crystal, method, remark, complex binding energy for neutral defects (energy released on pairing) [eV]
Cl on Se's site beside a vacancy of Se across the layer in free-standing monolayer 2H-MoSe2, rev-vdW-DF2, not checked against measurements, 0.65